Calculated properties

We ran mBEEF on ordered In$_{0.25}$Al$_{0.75}$Sb (I$\bar{4}$2m) and found that its volume is 30.6 Å³/atom. We ran PBEsol+DMFT on B19 PtTi and found that its largest lasting moment of a d shell in the paramagnet is 0.232 μB, its largest instantaneous moment of a d shell is 1.615 μB and its mass enhancement of the quasiparticles is 1.209. When InGaZnO4 (R3m) (at 16 GPa) is calculated with DSH, the calculated smallest direct gap is 4.651 eV. Measurements on InGaZnO4 (R-3m) at ambient pressure find a band gap of 3.5 eV (single crystal). When ordered Ge$_{0.5}$Sn$_{0.5}$ (Pmma) (on the lattice of SiSn) is calculated with MS0, the calculated band gap is 0.00 eV. When Y2In2SeS5 (P1) is calculated with PBEsol, the volume is 24.0 Å³/atom. When GeSi3 (P3m1) (-1.2% biaxial strain in the (0001) plane) is calculated with PBEsol, the energy relative to the unstrained cell is 4.085 meV/atom and the mean in-plane stress, positive in tension is -2.689 GPa. When Pb6SnTe7 (R-3m) is calculated with LDA (remark: doubtful), the electron effective mass is 0.12 m_e. We ran PBEsol on ordered Ba$_{0.5}$Ca$_{0.5}$SnTe$_{2}$ (P2/m) and found that its lowest optical phonon at the zone centre (negative if imaginary) is 38.55 cm⁻¹. When hexagonal titanium diboride (+1.2% biaxial strain in the (10-10) plane) is calculated with PET-MAD-S 1.6 (machine-learned potential) (remark: without LO-TO splitting), the highest zone-center phonon is 802 cm-1. We ran r²SCAN on the cadmium tin telluride CdSn$_{4}$Te$_{5}$ (I4) and found that its volume is 31.4 Å³/atom. We ran PBEsol on the yttrium silver telluride YAgTe$_{2}$ (P$\bar{3}$m1) (remark: doubtful) and found that its mean electronic relative permittivity is 15.99 and its long-wavelength refractive index (mean over directions) is 3.998. When the strontium nickel silicide SrNi$_{2}$Si$_{2}$ (I4/mmm) (-1.2% biaxial strain in the (001) plane) is calculated with MACE-MPA-0 (machine-learned potential), the lowest optical phonon at the zone centre (negative if imaginary) is 104.6 cm⁻¹.